Compound & Space group & System & Theory & Remark & Result & observed \\
\hline
As1 Ir1 Sb1 & #14 & (001) slab, 5.9 Å film & PBEsol & - & E$_{vac}$ − E$_{F}$ 4.6 eV & - \\
Hf5 Zn1 & #65 & molybdenum replacing hafnium (site 1 of 3), 1 in 30 & HSE12s & - & D(E) averaged from about 0.4 eV below to about 0.4 eV above E$_{F}$ 0.785 states/eV per atom & - \\
N2 V3 & #167 & neutral nitrogen self-interstitial, 40-atom cell, V-rich & PBEsol & - & E$_{f}$ 2.4 eV & - \\
Cs2SnCl4Br2 & I4/mmm & Te substituting for Cl, 1 in 16 & MACE-MPA-0 (machine-learned potential) & - & substitutional energy 2.6 eV & - \\
Cu2 Ni1 Pd1 & #166 & - & HISS & - & net spin moment 0.3 Bohr magnetons per atom & - \\
Ca1 La9 Y2 & #123 & neutral yttrium self-interstitial, 24-atom cell & r2SCAN & - & D(E) averaged from about 0.4 eV below to about 0.4 eV above E$_{F}$ 1.219 states/eV per atom & - \\
Ag2 Ca3 N2 Rh2 Sr1 & #69 & - & r2SCAN & - & calculated density 5.481 g/cm^3; average nearest-neighbor distance 2.417 Å; lattice parameter a 7.584 Å; unit-cell parameter b 10.14 Å; c 10.36 Å; mean separation ⟨d⟩ between calcium and its 2 closest neighbors 2.532 Å & - \\
UAs & Pm-3m & neutral As vacancy, 32-atom cell, As-rich & PBEsol & - & E$_{f}$ 3.0 eV & - \\
La1 O3 Ti1 & #167 & nitrogen replacing oxygen, 1 in 18 & r2SCAN & - & D(E) averaged from about 0.4 eV below to about 0.4 eV above E$_{F}$ 0.432 states/eV per atom & - \\
Fe2 Ge1 P1 Y1 & #107 & - & PBEsol & - & D(E) averaged from about 0.4 eV below to about 0.4 eV above E$_{F}$ 0.681 states/eV per atom & - \\
RbUAuSe3 & Cmcm & - & PBEsol & - & cell volume per atom 27 Å³/atom & - \\
N1 Se1 Ti3 & #63 & (110) slab, 12.2 Å film & PBEsol & - & E$_{vac}$ − E$_{F}$ 3.6 eV & - \\
Sr6Pt2Au & P-31m & (11-20) surface, 14.8 Å film & HISS & - & theoretical bandgap energy 0.0 eV & - \\
Ca2 Ge3 Mg1 Pt4 & #21 & neutral calcium monovacancy, 30-atom cell, from the pure elements & r²SCAN+D3(BJ) & - & E$_{f}$ 3.6 eV & - \\
In3 Sn5 & #47 & neutral indium monovacancy (next to 4 In and 8 Sn), 32-atom cell, Sn-rich & PET-OMat-S (machine-learned potential) & doubtful: it relaxed to a cell whose proportions differ from the given one's by over 8% & E$_{f}$ 0.3 eV & - \\
Mo1 Nb2 Ni1 & #123 & - & PBEsol & - & stiffness matrix element C13 144.4 GPa; stiffness matrix element C33 329.4 GPa; stiffness matrix element C44 49.96 GPa; ν (Hill average) 0.366; longitudinal wave speed c$_{L}$ in a polycrystal 5.681 km/s; transverse sound velocity v$_{t}$ of the polycrystalline aggregate 2.609 km/s & - \\
C4 Mo3 Nb1 Ti4 & #160 & neutral titanium on the molybdenum site, 24-atom cell, from the pure elements & r²SCAN+D3(BJ)-ATM & - & E$_{f}$ -1.1 eV & - \\
Hf1 Ru1 Sb1 & #216 & (110) slab, 8.8 Å film & r2SCAN & - & average nearest-neighbor distance 2.610 Å; z$_{max}$ − z$_{min}$ of the slab's atomic positions 6.745 Å; shortest interatomic distance 2.556 Å & - \\
Al1 Ni2 O4 & #141 & neutral nickel monovacancy, 28-atom cell, from the pure elements & r2SCAN & doubtful & E$_{f}$ 3.6 eV & - \\
Co & #191 & - & PBEsol+SOC & - & net spin moment 1.6 Bohr magnetons per atom & Co (P63/mmc): saturation moment per atom = 1.7 μB (0 K) \\
Be1 P2 & #15 & tellurium replacing phosphorus (site 1 of 5), 1 in 16 & AM05 & doubtful: it includes the strain energy of another functional's geometry & substitutional energy 1.6 eV & - \\
orthorhombic CuGeO$_{3}$ & #51 & 2D sheet, 2 layers & r²SCAN+D3(BJ) & not the ground state & ionization potential 6.9 eV & - \\
B2 YbIn & - & neutral xenon interstitial, 32-atom cell & HISS & - & D(E) averaged from about 0.4 eV below to about 0.4 eV above E$_{F}$ 0.384 states/eV per atom & - \\
Pt2Si & P31m & Pb substituting for Si (site 1 of 2), 1 in 9 & optB88-vdW & doubtful: it includes the strain energy of another functional's geometry & substitutional energy 2.7 eV & - \\